DFT results

Crystal & Symmetry & System & Theory & Remark & Result \\
\hline
monoclinic HfO2 & P21/c & interstitial B, net spin 1 μB at charge 0 and 0 μB at charge -1 & DFT (r2SCAN) & one charge is never the lowest (negative U); such energies were too low in their lab check & vertical optical ionization energy, electron to the conduction band, initial charge state -1 2.06 eV \\
monoclinic ZrO2 & P21/c & Rh on Zr's site, net spin 1 μB at charge -4 and 0 μB at charge -5, in a metastable form at charge -5 & HISS & one charge is never the lowest (negative U); it has rearranged away from the named sites; a lower electronic state was found; such values missed their lab check & vertical optical ionization energy, electron to the conduction band, initial charge state -5 1.64 eV \\